Formula & Symmetry & System & Functional & Remark & Result \\
\hline
cubic MnPd2Li & No. 225 & - & PBEsol & - & density of states N(E) averaged over approximately EF ± 0.2 eV 0.295 states/eV per atom; avg. Fermi velocity vF 6.351 10⁵ m/s; spin polarization ratio near the Fermi energy -3.49 %; maximum spin magnetic moment on a single atom 3.718 μB \\
trigonal Sn2ZrS3Te3 & No. 156 & uniaxial [11-20] strain of +0.8% & HSE06 & - & density of states N(E) averaged over approximately EF ± 0.2 eV 0.134 states/eV per atom \\
Pb2HgSeTe2 & Imm2 & - & PBEsol & - & density of states N(E) averaged over approximately EF ± 0.2 eV 0.311 states/eV per atom \\
tetragonal RhPtAl2 & No. 123 & - & HSE12s & - & density of states N(E) averaged over approximately EF ± 0.2 eV 0.207 states/eV per atom; avg. Fermi velocity vF 10.49 10⁵ m/s \\
hexagonal Ta2NbN3 & No. 174 & (0001) plane strained biaxially by -1.5% & r2SCAN & - & density of states N(E) averaged over approximately EF ± 0.2 eV 0.092 states/eV per atom; strain energy Es 11.53 meV atom⁻¹; mean in-plane stress (negative in compression) -10.73 GPa \\
rhombohedral Hf2GaN & No. 166 & uniaxial [11-20] strain of -0.5% & r2SCAN & - & density of states N(E) averaged over approximately EF ± 0.2 eV 0.342 states/eV per atom; avg. Fermi velocity vF 5.612 10⁵ m/s; strain energy Es 0.331 meV atom⁻¹; σ_uniaxial (tensile > 0) -1.253 GPa \\
rhombohedral Hg4SnSe5 & No. 166 & with the lattice vectors of Pb4SnSe5 & WC & doubtful & density of states N(E) averaged over approximately EF ± 0.2 eV 0.340 states/eV per atom \\
rhombohedral ZrRh4Ga3 & No. 166 & (0001) plane strained biaxially by +2% & SCAN & - & density of states N(E) averaged over approximately EF ± 0.2 eV 0.579 states/eV per atom \\
trigonal Pt2Pd3Si4 & No. 156 & - & HISS & - & density of states N(E) averaged over approximately EF ± 0.2 eV 0.254 states/eV per atom \\
monoclinic CrV3P4 & No. 6 & - & r2SCAN & - & density of states N(E) averaged over approximately EF ± 0.2 eV 0.516 states/eV per atom \\
cubic W6NiGa & No. 200 & - & PBEsol+SOC & - & density of states N(E) averaged over approximately EF ± 0.2 eV 0.616 states/eV per atom \\
CsCl-type VRu & - & uniaxial [111] strain of -1.2% & WC & - & density of states N(E) averaged over approximately EF ± 0.2 eV 1.650 states/eV per atom; avg. Fermi velocity vF 3.034 10⁵ m/s \\
Ti2MnAu2CoAl2 & P-4m2 & - & N12 & - & density of states N(E) averaged over approximately EF ± 0.2 eV 0.550 states/eV per atom; spin polarization ratio near the Fermi energy 9.68 %; maximum spin magnetic moment on a single atom 0.695 μB \\
monoclinic SnPt2STe4Se & No. 8 & +1.5% shear, axes [001] and [010] & SG4 & - & density of states N(E) averaged over approximately EF ± 0.2 eV 0.209 states/eV per atom \\
monoclinic Cu2VTe3Se & No. 8 & - & OFR2 & - & density of states N(E) averaged over approximately EF ± 0.2 eV 0.631 states/eV per atom \\
tetragonal TaMoN & No. 129 & under 3 GPa & r2SCAN & - & density of states N(E) averaged over approximately EF ± 0.2 eV 0.255 states/eV per atom \\
hexagonal MoTaS4 & No. 187 & - & rMS-RPBEl & - & density of states N(E) averaged over approximately EF ± 0.2 eV 0.391 states/eV per atom \\
orthorhombic Co3GeSi & No. 63 & -2.4% (001) biaxial strain, out-of-plane dimension fixed & WC & - & density of states N(E) averaged over approximately EF ± 0.2 eV 0.597 states/eV per atom; spin polarization ratio near the Fermi energy -9.56 %; maximum spin magnetic moment on a single atom 0.507 μB \\
tetragonal NpAsS & No. 129 & - & PBEsol+SOC & - & density of states N(E) averaged over approximately EF ± 0.2 eV 1.678 states/eV per atom; maximum spin magnetic moment on a single atom 3.028 μB; maximum absolute m_orb over all atomic sites 2.597 μB \\
cubic CaAs & No. 216 & - & LDA & - & density of states N(E) averaged over approximately EF ± 0.2 eV 3.674 states/eV per atom; avg. Fermi velocity vF 0.728 10⁵ m/s; ΔE relative to P-62m 924.7 meV atom⁻¹ \\
trigonal AgSnSb & No. 156 & (0001) plane strained biaxially by -0.5% & vdW-DF-C09 & doubtful: it relaxed to a cell whose proportions differ from the given one's by over 8% & density of states N(E) averaged over approximately EF ± 0.2 eV 0.503 states/eV per atom; avg. Fermi velocity vF 9.063 10⁵ m/s; strain energy Es 0.027 meV atom⁻¹; mean in-plane stress (negative in compression) -0.227 GPa \\
tetragonal Ta5Mn4Co & No. 123 & - & HSE06 & - & density of states N(E) averaged over approximately EF ± 0.2 eV 0.210 states/eV per atom; spin polarization ratio near the Fermi energy 22.58 %; maximum spin magnetic moment on a single atom 1.874 μB \\
orthorhombic VCu5 & No. 65 & with the lattice vectors of VIr5 & r2SCAN & - & density of states N(E) averaged over approximately EF ± 0.2 eV 0.509 states/eV per atom; spin polarization ratio near the Fermi energy 8.59 %; maximum spin magnetic moment on a single atom 2.310 μB \\
monoclinic TiPtTe4 & No. 10 & - & rev-vdW-DF2 & - & density of states N(E) averaged over approximately EF ± 0.2 eV 0.651 states/eV per atom \\